First-principles data

When BaSr2Mg (P4/mmm, tetragonal) is calculated with DFT-PBEsol, the compression modulus is 13 GPa. When plattnerite (PbO2) (under biaxial strain of +1.2% in the (100) plane) is calculated with DFT-PBEsol, the lowest zone-centre optic mode frequency (negative when imaginary) is 25.12 cm^-1. We ran PBEsol+DMFT on TaTiCN (Pmm2, orthorhombic) and found that its max. long-lived d moment (PM state) is 0.168 μB, its largest equal-time local magnetic moment of any d shell is 1.509 μB and its m*/m_band is 1.107. We ran WC on Ca2SnSe3 (P-3m1, trigonal) and found that its electron effective mass is 0.22 mₑ.